Computed values

| formula | space group | case | experiment | functional | remark | theoretical minimum vertical band gap [eV] |
|---|---|---|---|---|---|---|
| Zr3TiO6Se2 | Pm | - | - | RPBE | - | 1.200 |
| monoclinic In₂ScAlN₄ | Cm | [100] axis strained uniaxially by -1% | - | DFT (r2SCAN) | - | 1.855 |
| K5AuO2I2 | Pbam | at 1 GPa | - | PBE0 | - | 4.389 |
| BaAl2HfO6 | R32 | at 3 GPa | - | HSE06@PBE | - | 5.032 |
| SnSi4C5 | R3m | at 3 GPa | - | PBE0+D3(BJ)-ATM | - | 4.301 |
| orthorhombic Sc₂ZrGeO₇ | Cmc2₁ | - | - | DFT (PBEsol) | - | 1.811 |
| tetragonal HfZrGe₂O₈ | I4̄m2 | -3% (001) biaxial strain | - | WC | - | 4.282 |
| CaSn2ZnO4 | I4mm | - | - | DFT (LDA) | - | 1.731 |
| tetragonal SnGeSeTe | P4mm | - | - | WC | doubtful: the gap is so narrow that the bands may be crossed or inverted | 0.166 |
| cubic ZnCdAl₄O₈ | F4̄3m | - | - | DFT (r2SCAN) | - | 3.925 |
| rock-salt strontium sulfide | Fm3̄m | - | smallest direct gap = 4.83 eV (NaCl structure, 2 K, at X) | GLLB-SC | - | 5.427 |
| trigonal WMoS₃Se | P3m1 | at 3 gigapascals | - | PBE0@PBE | - | 3.038 |